## β-ZrSi (Cmcm)
r²SCAN results
remark: not checked against measurements
S_e,closed/S_FS (area ratio, closed electron pockets to total Fermi surface): 62 %
S_F,open/S_F,total: 38 %

## B19 WIr
r²SCAN results
remark: not checked against measurements
S_F,open/S_F,total: 78 %
S_h,closed/S_FS (area ratio, closed hole pockets to total Fermi surface): 22 %

## alpha-Ta
r²SCAN results
remark: not checked against measurements
S_F,open/S_F,total: 48 %
S_h,closed/S_FS (area ratio, closed hole pockets to total Fermi surface): 52 %